Formula; Space group; System; Method; Mean separation of the defect's carbon atom from 3 neighbouring tungsten atoms [Å]
2H-WS2; P63/mmc; C on S's site, 2H polytype, at the measured lattice, charge -1, C3v symmetry; RPBE; 2.051